amorphous phase of In-Ga-Zn-O with 3:2:1 cation stoichiometry, O atom (bonded to 1 In and 2 Ga; 2.99 Å from the defect) at an O vacancy holding two H (charge 0; as two H on metals; the missing O was bonded to 1 In and 2 Ga; nearest metals Ga at 2.1 Å, In at 2.1 Å, Ga at 2.4 Å, Ga at 3.2 Å and In at 3.7 Å) by LAK on r²SCAN geometries (remark: such values missed their lab check; a learned potential made the glass) -> ¹⁷O quadrupole coupling constant (C_Q) 4.92 MHz
the gas-phase protolysis SiH3N(CH3)2 + CH3CH2OH → SiH3OCH2CH3 + HN(CH3)2 by PW6B95-D3(BJ)//ωB97X-D3(BJ) (remark: the same calculation in ωB97M-V missed its lab check on activation energies) -> enthalpy of activation at 298 K (singlet pathway, from separated reactants) 54.9 kJ/mol
Mg<sub>3</sub>CdTe<sub>4</sub> (magnesium cadmium telluride) in P-43m, N<sub>i</sub> defect, ordered alloy by DD-RSH-CAM (remark: a lower state may be missing; this method missed its lab check) -> highest stable defect charge state 2 e, minimum stable charge state -3 e
Ru(C6H6)(chd) adsorbed on Al/Ru-terminated RuAl(110), chd: 1,3-cyclohexadiene by rev-vdW-DF2 (remark: this method missed its lab check on binding energies) -> adsorption Gibbs free energy ΔG<sub>ads</sub>(T, p) at T = 200 °C and p = 10 Pa, harmonic approximation 0.21 eV, adsorption Gibbs free energy ΔG<sub>ads</sub>(T, p) at T = 300 °C and p = 10 Pa, harmonic approximation 0.48 eV, adsorption Gibbs free energy ΔG<sub>ads</sub>(T, p) at T = 400 °C and p = 10 Pa, harmonic approximation 0.75 eV
two GaSe-type Ga<sub>2</sub>SeTe layers, Se-Ga-Ga-Te (from the bottom) on Te-Ga-Ga-Se (from the bottom), AbbA BaaB stacked, stacking notation starts at the bottom, capitals mark anions by HSE06 on r²SCAN+rVV10 geometries (remark: not checked against measurements) -> VB maximum position w.r.t. the vacuum above the slab (at 0.07 of the Γ→K segment) -5.466 eV, wavefunction weight on layer 1 from the bottom at the valence band edge E<sub>v</sub> 50 %, wavefunction weight on layer 2 from the bottom at the valence band edge E<sub>v</sub> 50 %, energy of the conduction band bottom at the zone centre with the top-side vacuum level set to zero -3.595 eV, share of the CBM partial charge density in layer 1 from the bottom 50 %, share of the CBM partial charge density in layer 2 from the bottom 50 %
single Ti adatom on the Ir(110) surface by GGA-PBEsol -> shortest adatom–Ir bond length at the saddle point of the hop with the lowest activation energy 2.34 angstrom, height above the topmost atom of the clean surface at the saddle point of the lowest-barrier hop 1.19 angstrom, atoms-in-molecules (AIM) charge at the saddle point of the minimum-barrier hop 1.29 e, adatom spin moment magnitude (Hirshfeld) at the lowest-barrier hopping saddle point 0.00 Bohr magnetons
Ni-Al compound Ni<sub>2</sub>Al<sub>3</sub> in P-3m1, vacancy-mediated Co diffusion, replacing nickel, with a nickel-site vacancy as its partner by r²SCAN -> Bader charge of Co in the lowest-energy configuration -3.26 e, magnetic moment of Co in the lowest-energy state 0 Bohr magnetons, ΔV<sub>rel</sub> (ground state) -2.2 Å^3, minimum Co-Al distance in the ground state 2.40 angstrom, minimum Co-Ni distance in the ground state 2.73 angstrom
the product complex of the gas-phase protolysis Al(CH3)2Cl + H2O2 → Al(CH3)(OOH)Cl + CH4, singlet by r²SCAN-D4//ωB97X-D3(BJ) (remark: not checked against measurements) -> H − H(separated reactants) at 298 K -164.8 kJ/mol
aqueous OH⁻-mediated cleavage of Si-B in SiF<sub>3</sub>-BH<sub>3</sub>⁻, a cluster mimicking B-doped silicon, 3 additional explicit H₂O, etchant at 1 mol L⁻¹, associative reaction path by ωB97M-V/SMD//B3LYP-D4 (remark: this method missed its lab check; in ωB97M-V/SMD it lies below a neighboring minimum, so is no barrier from that side; continuum solvation is poor at so high a charge) -> ΔG(TS4) vs. separated reactants (Si–B cleavage, 25 °C) 1.6 kJ/mol
gas-phase protolysis Co(EtCp)2 + CH3OH → Co(CH3O)(EtCp) + EtCpH, EtCpH: 1-ethylcyclopentadiene by ωB97M-V//ωB97X-D3(BJ) (remark: this method missed its lab check on activation energies; the saddle lies below the separated products) -> enthalpy change from separated reactants to the quartet-path TS at 298 K 64.2 kJ/mol
Bi solute at the Σ9 (111)/(-1-15)[1-10] asymmetric tilt GB in fcc Cu, 1.00 nm² per solute atom by r²SCAN (remark: only its sign was checked against measurements) -> Rice-Wang embrittlement energy per solute atom, signed negative for embrittlers and positive for cohesion enhancers, solute not redistributed after cleavage -1.75 eV, Δ(2γ_int), solute left at its as-cleaved site -0.28 J m-2
F-43m BAs with [Cd_B] = 1.1×10²¹ cm⁻³ (3.12% of B sites), periodic dopants in charge state q = 0, undoped lattice parameters from r2SCAN, w/o SOC by TASK on r²SCAN geometries (remark: not checked against measurements) -> energy shift upon doping of the lowest component of the split valence band maximum -0.950 eV, share of the valence-band-edge spectral weight in the lowest split level 23 %, doping shift ΔE<sub>v</sub> of the second-lowest-energy component of the split VB edge 0.368 eV, Bloch spectral weight of the second level of the split VBM in order of increasing energy 73 %
bixbyite In2O3 in Ia-3, C on O's site next to Sn on In's site, in its lowest form at each charge by r²SCAN (remark: not checked against measurements) -> relaxation volume ΔV<sub>rel</sub> of the 0 charge state 3.4 Å^3
amorphous oxide of In and Ga in the atomic ratio 1:5, Ga atom (bonded to 5 O at 1.85 to 2.04 Å), non-defective cell, melt-quench realization 3 by LAK on r²SCAN geometries (remark: such values missed their lab check; a learned potential made the glass) -> ⁷¹Ga QCC (C_Q) 12.3 MHz
amorphous InGaZnO4 (cooled at 3 K/ps), O atom (bonded to 2 In, 1 Ga and 1 Zn; 3.57 Å from the defect) at interstitial H (charge +1; as a hydroxyl; nearest metals Ga at 2.4 Å, Zn at 2.5 Å, In at 2.6 Å, In at 3.1 Å and Zn at 3.1 Å) by r²SCAN (remark: such values missed their lab check; a learned potential made the glass) -> ¹⁷O quadrupole coupling constant (C_Q) -3.00 MHz, EFG tensor asymmetry 0.45
rhombohedral Bi<sub>2</sub>Se<sub>3</sub>, Cl<sub>i</sub> defect, growth conditions chosen to minimise the dopant's formation energy, Cl chemical potential -1.36 eV referenced to the element by r²SCAN+rVV10 with HSE06 band edges (remark: a lower state may be missing; not converged with the cell's size; not checked against measurements) -> formation energy E<sub>f</sub> of the defect with charge +1 for a Fermi level at the top of the valence band 1.51 eV
amorphous oxide of In and Ga in the atomic ratio 2:1, O atom (neighbours Ga at 1.89 Å (which has 4 O), Ga at 1.95 Å (5 O), In at 2.11 Å (6 O)), melt-quench model no. 8, without defects, 1 eV smearing, energy calibration from the experimental ZnO peak position by LAK with a full core hole on r²SCAN geometries (remark: not checked against measurements; a learned potential made the glass) -> O K-edge absorption cross section at the 1st of 2 peaks 1.21 Mb, O K-edge absorption cross section at the 2nd of 2 peaks 0.37 Mb
gas-phase protolysis Ru(C2H5)Cp(CO)2 + CH3OH → Ru(CH3O)Cp(CO)2 + C2H6 by r²SCAN-D4//ωB97X-D3(BJ) (remark: the same calculation in ωB97M-V missed its lab check on activation energies; part of the path wasn't followed, so the barrier may be higher) -> enthalpy of the singlet transition state for step 2 of 2 relative to the separated reactants at 298 K 69.5 kJ/mol
CH<sub>3</sub>Cl on the Hf/N-terminated (100) surface of HfN by rev-vdW-DF2 -> nearest-neighbour Cl_ads–Hf_surf distance 2.76 angstrom, maximum C-H bond length within the adsorbate 1.10 angstrom, C–Cl bond length in the adsorbate 1.83 angstrom
an O vacancy with added 2 H near the interface of Al2O3 on GaN(0001), 1.1 Å into the amorphous Al2O3 from interface 1, the Ga face, (0001), of GaN against Al2O3 by r²SCAN (remark: one site in one model; not checked against measurements) -> binding energy against dissociation into 2 free H atoms (positive = bound), with charge 0 conserved 5.29 eV, binding energy relative to 2 free H atoms (positive if bound), Fermi level at the CBM of GaN 5.29 eV
zinc-blende GaAs, Na<sub>Ga</sub> defect, charge -1, spin 1/2, about C3v symmetry, nucleus: As with 3 Ga at 2.40 to 2.41 Å and 1 Na at 2.65 Å, 4.55 Å from the atom with the most spin, mean of 3 alike by r²SCAN on HSE06 geometries (remark: the isotropic part lacks core polarization; in a test radical the isotropic part was over 25% off the all-electron value) -> ⁷⁵As isotropic hyperfine coupling constant a<sub>iso</sub> 9.74 MHz, ⁷⁵As anisotropic HFCC (A∥ − A<sub>iso</sub>)/2 6.65 MHz
near-interface O vacancy holding 2 H atoms at Al<sub>2</sub>O<sub>3</sub> on (0001)-oriented 4H-SiC, 0.8 Å into the amorphous Al<sub>2</sub>O<sub>3</sub> from interface 1, the Si face (0001) of 4H-SiC against Al<sub>2</sub>O<sub>3</sub> by r²SCAN (remark: one site in one model; a lower structure may be missing; not checked against measurements) -> binding energy against dissociation into 2 free H atoms (positive = bound), with charge +2 conserved 6.00 eV, binding energy (positive if bound) relative to 2 free H atoms (Fermi level at the VBM of 4H-SiC) 6.00 eV
the reactant complex of the gas-phase ligand exchange Ru(CH3)Cp(CO)2 + AlCl3 → Ru(CH3)Cl(CO)2 + AlCpCl2, singlet by ωB97M-V//ωB97X-D3(BJ) (remark: not checked against measurements) -> H − H(separated reactants) at 298 K -64.8 kJ/mol
Au-Sn compound AuSn in P6<sub>3</sub>/mmc, NiAs-type, (0001)[1-100] shear, other stress components relaxed by r²SCAN -> bond distance r_Au–Sn (bond with the largest elongation, shear strain 0%) 2.880 angstrom, bond distance r_Au–Sn (bond with the largest elongation, shear strain 1.4%) 2.897 angstrom, bond distance r_Au–Sn (bond with the largest elongation, shear strain 3.5%) 2.925 angstrom, bond distance r_Au–Sn (bond with the largest elongation, shear strain 7%) 2.983 angstrom, bond distance r_Au–Sn (bond with the largest elongation, shear strain 10.5%) 3.059 angstrom, bond distance r_Au–Sn (bond with the largest elongation, shear strain 12.2%) 3.107 angstrom
zinc-blende SiGe, Au<sub>Si</sub> defect, an ordered alloy, charge 0, spin 1/2, about Cs symmetry, nucleus: Si with 4 Ge at 2.35 to 2.40 Å, 4.78 Å from the atom with the most spin by PBEsol on HSE06 geometries (remark: not the lowest state that a search found; the ground state is unsure; sensitive to the k-mesh; rough, as it's sensitive to the k-mesh; the isotropic part lacks core polarization) -> ²⁹Si a<sub>iso</sub> 1.96 MHz, A<sub>dip</sub>(²⁹Si) (A∥ = A<sub>iso</sub> + 2A_dip) 0.43 MHz
PdSi (palladium silicide) in Pnma, free-standing (100) slab, 0.84 nm thick,, slab of 12 atomic layers cleaved to leave Si 0.97 Å above the underlying Pd plane on each face by r²SCAN (remark: not checked against measurements) -> per-atom excess energy E<sub>exc</sub> vs. bulk (0 K) 0.361 eV/atom, surface excess energy based on nominal area at 0 K 1.64 J m-2
MFM capacitor of tetragonal (P4mm) PbZr<sub>0.5</sub>Ti<sub>0.5</sub>O<sub>3</sub> (001) with its Ni-terminated NiAl(001) top and bottom electrodes shorted, 16 cation planes thick, ending in (Zr,Ti)O2 below and PbO above, ordered alloy, CsCl-type NiAl strained to fit the film, abrupt single-domain model, polarized away from the top interface, at the interface that the polarization points toward by r²SCAN+rVV10 (remark: not checked against measurements) -> O(film)–Ni(electrode) contacts per unit interface area 12.6 per nm², shortest distance from a film oxygen atom to an electrode nickel atom 2.00 angstrom, average O–Ni contact length (O in the film, Ni in the electrode) 2.00 angstrom, Ti(film)–Ni(electrode) contacts per unit interface area 12.6 per nm², shortest distance from a film titanium atom to an electrode nickel atom 2.62 angstrom, average Ti–Ni contact length (Ti in the film, Ni in the electrode) 2.64 angstrom
am-Ga<sub>2</sub>O<sub>3</sub>, Ga atom (bonded to 5 O; 3.58 Å from the defect) at interstitial H (charge -1; as H on metal; nearest metals Ga at 1.5 Å, Ga at 2.6 Å, Ga at 3.4 Å, Ga at 3.4 Å and Ga at 3.5 Å) by r²SCAN (remark: such values missed their lab check; a learned potential made the glass; usually not the lowest form at this charge) -> ⁷¹Ga QCC (C_Q) -9.1 MHz, EFG tensor asymmetry 0.62
Ti grain boundary diffusion along the Σ9 (221)[1-10] symmetric tilt boundary in fcc Al by GGA-PBEsol (remark: the same calculation in r2SCAN missed its lab check) -> Ti_Al–V_Al pair migration barrier along [1-10] 1.22 eV, Ti_Al–V_Al pair migration barrier along [11-4] 1.22 eV, migration activation energy E<sub>m</sub> of interstitial(cy) Ti parallel to [1-10] 0.68 eV, migration activation energy E<sub>m</sub> of interstitial(cy) Ti parallel to [11-4] 1.00 eV
monoclinic ZrO2 in P21/c, vanadium (V, which isn't a vacancy) on Zr's site, charge -1, spin 1, about C1 symmetry, nucleus: O with 3 Zr at 2.13 to 2.26 Å and 1 V at 2.19 Å, 2.19 Å from the atom with the most spin by HSE06 -> ¹⁷O principal hyperfine coupling constant (smallest in magnitude) 0.29 MHz, ¹⁷O HFC principal value A<sub>ii</sub> (second largest in magnitude) 1.79 MHz, ¹⁷O A-tensor eigenvalue of largest magnitude 3.90 MHz, core spin-polarisation contribution to A<sub>iso</sub>(¹⁷O) -0.06 MHz
a free-standing (100) film of 6 cation layers cut from non-polar orthorhombic (Pbcn) Hf0.5Zr0.5O2, indexed on a 4.9 × 5.7 × 5.2 Å cell, Hf and Zr in alternate planes, with 1 × (O replaced by NH) on each face per 30 Å² cell by r²SCAN on r²SCAN+rVV10 geometries (remark: not checked against measurements; the bare film is only metastable; it may have no barrier to the lower form; only metastable) -> E<sub>sub</sub> per O replaced by NH (referenced to the clean slab, NH<sub>3</sub> consumed, H<sub>2</sub>O formed, negative if favored) 1.167 eV
interstitial O in the W(110) subsurface, 6 O adatoms per cell (10.5 nm⁻²), the most weakly bound one moved to its preferred subsurface site no deeper than 2.15 Å while the rest remain adsorbed by rev-vdW-DF2 -> magnitude of the largest host-atom displacement from all O in the simulation cell 0.40 angstrom, elastic energy stored in the cell's host lattice by all its oxygen atoms 1.76 eV